Computed values

We ran PET-OMat-S (machine-learned potential) on Sc₂CH₂ (P3̄m1, no. 164) (-0.5% isotropic strain within the (0001) plane) (remark: without LO-TO splitting) and found that its maximum zone-center phonon frequency (no LO-TO splitting) is 1136 cm-1. We ran optPBE-vdW on CoZn (Pm-3m) (remark: without LO-TO splitting) and found that its maximum zone-center phonon frequency (no LO-TO splitting) is 248 cm-1. When BaPdGe3 (I4mm) (-3% uniaxial strain along [110], other dimensions held) is calculated with r²SCAN (remark: without LO-TO splitting), the maximum zone-center phonon frequency (no LO-TO splitting) is 213 cm-1. When Pt3Zn (I4/mmm) is calculated with r²SCAN (remark: without LO-TO splitting), the maximum zone-center phonon frequency (no LO-TO splitting) is 186 cm-1. We ran HSE on As2 In1 N2 Sb3 (P3m1, no. 156) (remark: without LO-TO splitting) and found that its maximum zone-center phonon frequency (no LO-TO splitting) is 566 cm-1. We ran HSE on Au1 In1 O4 Ra2 (P4/mmm, no. 123) ((110)-plane biaxial strain: +1.5%, cell clamped out of plane) (remark: without LO-TO splitting) and found that its maximum zone-center phonon frequency (no LO-TO splitting) is 607 cm-1. We ran r²SCAN on I1 O6 Sc1 Sn1 (P312, no. 149) (remark: without LO-TO splitting) and found that its maximum zone-center phonon frequency (no LO-TO splitting) is 649 cm-1. When IrIn6 (P4/mmm) (+3% biaxial strain in the (110) plane, other dimensions held) is calculated with GGA-PBEsol (remark: without LO-TO splitting), the maximum zone-center phonon frequency (no LO-TO splitting) is 146 cm-1. We ran MACE-MPA-0 (machine-learned potential) on Cr1 Mo3 Ru2 (R3̄m, no. 166) (+1.2% isotropic strain within the (112̄0) plane) (remark: without LO-TO splitting) and found that its maximum zone-center phonon frequency (no LO-TO splitting) is 223 cm-1. When C1 O1 Se1 (R3m, no. 160) is calculated with PBEsol+D3 (remark: doubtful: it relaxed to a cell whose proportions differ from the given one's by over 8%; without LO-TO splitting), the maximum zone-center phonon frequency (no LO-TO splitting) is 1959 cm-1. When Ca1 Ge1 In4 Se8 (R3m, no. 160) is calculated with r²SCAN (remark: without LO-TO splitting), the maximum zone-center phonon frequency (no LO-TO splitting) is 245 cm-1. We ran GGA-PBEsol on Ag1 Ni5 (P4/mmm, no. 123) (remark: without LO-TO splitting) and found that its maximum zone-center phonon frequency (no LO-TO splitting) is 288 cm-1. When H2 Mg2 O3 (P3̄m1, no. 164) (uniaxially strained by -2% along [112̄0]) is calculated with rVV10 (remark: without LO-TO splitting), the maximum zone-center phonon frequency (no LO-TO splitting) is 3742 cm-1. We ran LDA on Mg1 O4 Sn3 (Amm2, no. 38) (remark: without LO-TO splitting) and found that its maximum zone-center phonon frequency (no LO-TO splitting) is 574 cm-1. We ran LDA on K1 Rb1 Se1 (F4̄3m, no. 216) (remark: without LO-TO splitting) and found that its maximum zone-center phonon frequency (no LO-TO splitting) is 121 cm-1. When Al3 As1 Ga1 Sb3 (R3m, no. 160) (uniaxially strained by +3% along [11̄00]) is calculated with r²SCAN (remark: without LO-TO splitting), the maximum zone-center phonon frequency (no LO-TO splitting) is 354 cm-1.